According to r2SCAN, kesterite-type SnZnCu₂Se₄ has a mean Bader charge (Cu) of 0.42 e, a mean Bader charge (Zn) of 0.80 e, a mean Bader charge (Sn) of 1.22 e and a mean Bader charge (Se) of -0.72 e.